Computed values

LAK on r2SCAN geometries run on amorphous Ga-Zn oxide (Ga:Zn = 1:1), Ga atom (bonded to 5 O at 1.86 to 2.14 Å), defect-free, quenched sample 4 (remark: such values missed their lab check; a learned potential made the glass) finished: ⁷¹Ga NMR quadrupolar coupling parameter C_Q = 12.7 MHz
LAK on r2SCAN geometries run on amorphous Ga2O3, Ga atom (bonded to 4 O; to 5 O without the defect; 2.28 Å from the defect) at an O vacancy (charge 0; the missing O was bonded to 3 Ga; nearest metals Ga at 1.4 Å, Ga at 1.5 Å, Ga at 2.3 Å, Ga at 3.3 Å and Ga at 3.3 Å) (remark: such values missed their lab check; a learned potential made the glass) finished: ⁷¹Ga NMR quadrupolar coupling parameter C_Q = -29.0 MHz
LAK on r2SCAN geometries run on amorphous gallium-zinc oxide (5:1 Ga:Zn), Ga atom (bonded to 4 O at 1.82 to 1.90 Å) (the lower in coupling of 2 such), quenched sample no. 5, free of defects (remark: such values missed their lab check; a learned potential made the glass) finished: ⁷¹Ga NMR quadrupolar coupling parameter C_Q = -12.0 MHz
HSE06 on r2SCAN geometries run on amorphous In-Ga oxide (In:Ga = 1:5), Ga atom (bonded to 4 O; to 5 O without the defect; 2.24 Å from the defect) at an O vacancy holding one H (charge -1; as H on metal; the missing O was bonded to 1 In and 2 Ga; nearest metals Ga at 1.6 Å, In at 1.7 Å, Ga at 2.2 Å, Ga at 3.3 Å and In at 3.4 Å) (remark: such values missed their lab check; a learned potential made the glass; metals trap two of the electrons, and in HSE06 such forms are almost never as stable as charge +1; includes a lasting rearrangement of the glass) finished: ⁷¹Ga NMR quadrupolar coupling parameter C_Q = 25.8 MHz
HSE06 on r2SCAN geometries run on amorphous indium-gallium oxide (1:2 In:Ga), Ga atom (bonded to 4 O; 2.59 Å from the defect) at interstitial H (charge -1; as H on metal; nearest metals Ga at 1.6 Å, Ga at 2.2 Å, Ga at 2.6 Å, In at 2.8 Å and Ga at 3.1 Å) (remark: such values missed their lab check; a learned potential made the glass; usually not the lowest form at this charge) finished: ⁷¹Ga NMR quadrupolar coupling parameter C_Q = 20.8 MHz